With HISS, we obtain for interstitial H near the interface of amorphous SiO2 on amorphous InGaZnO4 (model 2) (3.5 Å into the amorphous InGaZnO4 from interface 2, bonded to 1 O at charge +1, bonded to 1 Ga + 1 In at charge -1) (remark: one site in one model; a metastable level in HSE06; not converged with the cell's size; a charge may be bound only by the small cell; the same calculation in HSE06 missed its lab check) a transition level above valence band of amorphous InGaZnO4 (0/-1) of 1.13 eV.